Computed values

[r2SCAN+rVV10] KInBr4 (space group Ama2): net spin moment = 0.0 Bohr magnetons per atom
[r2SCAN+rVV10] Rh2CsGe2 (space group #139): net spin moment = 0.0 Bohr magnetons per atom
[r2SCAN+rVV10] Rb2TiAs2 (space group Ibam): net spin moment = 0.0 Bohr magnetons per atom
[r2SCAN+rVV10] Bi4Ga4CdS (space group #160): net spin moment = 0.0 Bohr magnetons per atom
[r2SCAN] Ba2YVO6 (space group Fm-3m): net spin moment = 0.0 Bohr magnetons per atom
[r2SCAN+rVV10] Ta3RbO6 (space group #189): net spin moment = 0.0 Bohr magnetons per atom
[r2SCAN] ZnGa4O12P2 (space group #82): net spin moment = 0.0 Bohr magnetons per atom
[r2SCAN+rVV10] PdNb4 (space group #69): net spin moment = 0.0 Bohr magnetons per atom
[r2SCAN] Re3Be2Al (space group P4/mmm): net spin moment = 0.0 Bohr magnetons per atom
[vdW-DF3-opt2] ScTeCl (space group #59): net spin moment = 0.0 Bohr magnetons per atom
[r2SCAN] Co2Y3Ge3 (space group #63): net spin moment = 0.0 Bohr magnetons per atom
[rev-vdW-DF2] CaNH (space group #129): net spin moment = 0.0 Bohr magnetons per atom
[HSE06] Mg6GeN2S (space group #123): net spin moment = 0.0 Bohr magnetons per atom
[r2SCAN+rVV10] CdCaI4 (space group #10): net spin moment = 0.0 Bohr magnetons per atom
[rev-vdW-DF2] In2Mg2Te5 (space group #164): net spin moment = 0.0 Bohr magnetons per atom
[r2SCAN] Pd2KSe3 (space group #164): net spin moment = 0.0 Bohr magnetons per atom
[r2SCAN] Ga3InSe6 (space group #144): net spin moment = 0.0 Bohr magnetons per atom
[r2SCAN] PbSi2O6 (space group #5): net spin moment = 0.0 Bohr magnetons per atom
[r2SCAN+rVV10] LaSiI (space group P-3m1): net spin moment = 0.0 Bohr magnetons per atom
[HSE06] PbBa3S4 (space group #221): net spin moment = 0.0 Bohr magnetons per atom
[PBEsol] CsLiCl2 (space group C2/c): net spin moment = 0.0 Bohr magnetons per atom
[r2SCAN] RhRuCe (space group #74): net spin moment = 0.0 Bohr magnetons per atom
[r2SCAN+U] Li2MnBr4 (space group Cmmm): net spin moment = 0.0 Bohr magnetons per atom
[r2SCAN] CaLiSb (space group #189): net spin moment = 0.0 Bohr magnetons per atom
[r2SCAN+rVV10] Tl2Cu2Hf3Se8 (space group C2/m): net spin moment = 0.0 Bohr magnetons per atom
[r2SCAN+rVV10] CuK4Cl3 (space group #221): net spin moment = 0.0 Bohr magnetons per atom
[r2SCAN+rVV10] In5CaN2 (space group #164): net spin moment = 0.0 Bohr magnetons per atom
[r2SCAN+rVV10] PdLa (space group #63): net spin moment = 0.0 Bohr magnetons per atom
[r2SCAN+rVV10] CsBTeS (space group C2/m): net spin moment = 0.0 Bohr magnetons per atom
[r2SCAN] LaKS2 (space group #166): net spin moment = 0.0 Bohr magnetons per atom
[HSE06] ScLuN2 (space group #123): net spin moment = 0.0 Bohr magnetons per atom
[r2SCAN] HfLi2F6 (space group #162): net spin moment = 0.0 Bohr magnetons per atom